Simulation summary

| crystal | symmetry | case | lab value | functional | calculated band-gap energy [eV] |
|---|---|---|---|---|---|
| Mg<sub>3</sub>Sn<sub>3</sub>Se<sub>2</sub>Te<sub>4</sub> | #12 | +1% [001] uniaxial strain | - | r2SCAN | 0.23 |
| Sc<sub>2</sub>GaAlN<sub>4</sub> | #82 | - | - | GW (G0W0@HSE06) | 4.22 |
| Cs<sub>2</sub>TlRhF<sub>6</sub> | #225 | - | - | DD-r²SCANH | 6.41 |
| Hf<sub>6</sub>Zn<sub>4</sub>InPb | #139 | (001) plane strained biaxially by +1% | - | HSE06 | 0.00 |
| Pt<sub>2</sub>CuAl<sub>4</sub> | #139 | - | - | HSE06 | 0.00 |
| YPb<sub>3</sub> | #221 | constrained to the CaPb<sub>3</sub> lattice | unstrained YPb3 (L1_2, Pm-3m): band gap 0 eV (a metal, no gap) | PBEsol | 0.00 |
| Ti<sub>3</sub>Pt<sub>2</sub>NiSi<sub>3</sub> | #44 | - | - | SCAN | 0.97 |
| strontium aluminum niobate | #123 | +1% [001] uniaxial strain | - | HSE06 | 1.90 |